Hf<sub>3</sub>Nb<sub>3</sub>H [Pmm2] by anisotropic Eliashberg theory in PBEsol -> superconducting temperature by anisotropic Eliashberg theory 10.8 K
HfPb<sub>2</sub> [P6<sub>2</sub>22] by anisotropic Eliashberg theory in PBEsol -> superconducting temperature by anisotropic Eliashberg theory 0.4 K
tetragonal zirconium(II) hydride by anisotropic Eliashberg theory in PBEsol -> superconducting temperature by anisotropic Eliashberg theory 0.0 K
HfZr<sub>2</sub>N<sub>3</sub> [P-3m1] by anisotropic Eliashberg theory in PBEsol -> superconducting temperature by anisotropic Eliashberg theory 7.9 K
LuPdZn [P-62m] by anisotropic Eliashberg theory in PBEsol -> superconducting temperature by anisotropic Eliashberg theory 1.6 K
Pd<sub>2</sub>As [P-62m] by anisotropic Eliashberg theory in PBEsol -> superconducting temperature by anisotropic Eliashberg theory 3.2 K [lab value: superconducting temperature = 1.7 K (high-temperature phase, C22)]
Ti<sub>2</sub>MoHg [Fm-3m] by anisotropic Eliashberg theory in PBEsol -> superconducting temperature by anisotropic Eliashberg theory 0.2 K
ScAlSi [Cmcm] by anisotropic Eliashberg theory in PBEsol -> superconducting temperature by anisotropic Eliashberg theory 0.0 K